DFT results

We ran HSEsol on a sheet of ZrSeHI (two layers, parallel, Se over H) (remark: doubtful) and found that its ionization potential is 3.29 eV.
We ran LDA on a nanosheet of PbZnSeTe (remark: doubtful) and found that its ionization potential is 5.61 eV.
We ran BEEF-vdW on a nanosheet of GaTeSiAs (bilayer, one layer rotated by 180°, Te directly above As) (remark: doubtful) and found that its ionization potential is 5.60 eV.